{"compound": "Si2H6(a) → SiH3SiH2(a) + H(a) on the Mo(321) surface with a preadsorbed iodine density of 6.3 atoms/nm²", "system": "periodic surface cell of 1.11 square nanometres", "method": "rev-vdW-DF2", "remark": "the layer rearranges into a higher form than its reference, and a lower one may exist; the saddle is mainly another motion than the bond's breaking", "Si-H distance in the transition state (breaking bond) [Å]": 1.90, "magnitude of the transition state's imaginary frequency (rigid slab) [cm-1]": 528, "net Bader charge on the adsorbate in the transition state [e]": -0.93, "zero-point correction to the forward barrier [eV]": -0.07}